Q: What does r2SCAN+rVV10 give for the band of the Si-O stretch of OH bonded to Si (mixed with the bend of OH bonded to Si; motion of the slab's own bonds; the 2nd highest in wavenumber of 3 such; one mode per cell) at the reacting site after the step O-HfBr3* + H → O-HfBr2* + HBr (earlier: HfBr4 binds at O-H and loses Br as HBr) on hydroxylated α-cristobalite SiO<sub>2</sub>(101) (single silanols, 4.9 OH/nm²) (cell area 1.6 nm²) (remark: not checked against measurements; the product may have lower forms)?
A: The out-of-plane IR intensity per cell is 59 km/mol.

Q: What does rev-vdW-DF2 give for the band of the Hf-O stretch of O bonded to Hf and Si (mixed with the motion of the slab's own bonds; Si-O stretch of O bonded to Hf and Si; one mode per cell) at the reacting site after the step O-H* + Hf(NEtMe)4 → O-Hf(NEtMe)3* + HNEtMe on OH/H-terminated Si(100)-(2×1) (one of each per dimer, all OH on the same side of the dimer row) (cell area 1.2 nm²) (remark: not checked against measurements; the product may have lower forms)?
A: The out-of-plane IR intensity per cell is 6.9 km/mol.